Computed values

* TiCa<sub>2</sub>Se<sub>4</sub> (Cmmm, no. 65): r2SCAN absorption edge at α = 10 μm⁻¹ 1.563 eV, reflectance R at λ = 589 nm 26.96 %, 589 nm refractive index 2.812, extinction coefficient at 589 nm 0.932, 193 nm refractive index 1.793, extinction coefficient at 193 nm 1.432
* HgCl2 (Pnma), +4.5% biaxial strain in the (100) plane, other dimensions held: RS-DDH theoretical E<sub>gap</sub> 5.76 eV; vs experimental value: unstrained HgCl2 (Pnma): band gap = 4.4 eV
* Mn<sub>3</sub>O (P6<sub>3</sub>22, no. 182): PBEsol (remark: not the ground state) net spin moment 0.87 μ_B/atom
* CaCrF6 (R-3m), on the lattice of SrCrF6: optB88-vdW+U net spin moment 0.25 μ_B/atom